First-principles data

With r²SCAN, we obtain for Cu2GeY [Cmcm, #63] a plasma frequency of 4.17 eV, a rms Fermi velocity of 4.97 ×10⁵ m/s, a resistivity times mean free path of 15.5 ×10⁻¹⁶ Ω m², a lowest plasma frequency of 3.34 eV, a highest plasma frequency of 4.99 eV and a resistivity times mean free path along best axis of 11.5 ×10⁻¹⁶ Ω m².
Calculations on V2Se3 [P21/m] with r²SCAN yield a mean Bader basin volume (V) of 10.6 Å³ and a mean Bader basin volume (Se) of 26.3 Å³.
With r²SCAN, we obtain for Ag3In2Sn2 [C2/m, #12] an elastic constant (C11) of 90.4 GPa, an elastic constant (C12) of 56.3 GPa, an elastic constant (C13) of 51.9 GPa, an elastic constant (C22) of 74.0 GPa, an elastic constant (C23) of 54.5 GPa and an elastic constant (C33) of 65.5 GPa.
Calculations on C11H14BCoF4 [Cc] with r²SCAN yield a r2SCAN gap without the coupling of 2.74 eV.
With r2SCAN+rVV10, we obtain for La8Sb3Sn3 [C2, #5] a resistivity times mean free path along worst axis of 37.5 ×10⁻¹⁶ Ω m² and a spin polarisation of current of 43 %.
With r²SCAN, we obtain for LuGaF6 [Fm-3m] a nearest neighbours (Ga–F) of 1.89 Å and a nearest neighbours (Lu–F) of 2.13 Å.
With r²SCAN, we obtain for Sr2CrN3 [P-1] an energy above hull of 0.0 meV/atom, a cohesive energy of 4.67 eV/atom and a density of 4.79 g/cm³.
With r2SCAN+rVV10, we obtain for SbTl [C2/m, #12] a plasma frequency of 4.04 eV, a rms Fermi velocity of 8.12 ×10⁵ m/s, a resistivity times mean free path of 26.0 ×10⁻¹⁶ Ω m², a lowest plasma frequency of 3.02 eV, a highest plasma frequency of 4.54 eV and a resistivity times mean free path along best axis of 22.1 ×10⁻¹⁶ Ω m².
Calculations on CaO12Sr4Ta3 [Im-3m, #229] with r²SCAN (remark: metallic, and in good metals electrons carry most of the heat) yield a bulk over shear modulus of 1.94, a longitudinal sound speed of 6.33 km/s, a transverse sound speed of 3.50 km/s, a mean sound speed of 3.90 km/s, a Debye temperature of 485 K and a minimum lattice thermal conductivity of 1.3 W/(m K).
Calculations on EuFr2I6In [Fm-3m, #225] with r2SCAN+rVV10 yield a calculated band gap with spin-orbit coupling of 0.00 eV.
Calculations on K2Fe(SO4)F3 [Pbcn] with r2SCAN+U yield a mean Bader basin volume (K) of 20.2 Å³, a mean Bader basin volume (Fe) of 7.3 Å³, a mean Bader basin volume (S) of 3.5 Å³, a mean Bader basin volume (O) of 16.7 Å³ and a mean Bader basin volume (F) of 15.5 Å³.
Calculations on O6PbRu2 [P-31m, #162] with r²SCAN yield an electron density of states mass of 4.0 m_e, an effective density of conduction states at 300 K of 2e+20 per cm³, a distance to the next conduction band of its spin of 0.09 eV, a hole mass of 0.72 m_e, a hole density of states mass of 0.70 m_e and an effective density of valence states at 300 K of 1.5e+19 per cm³.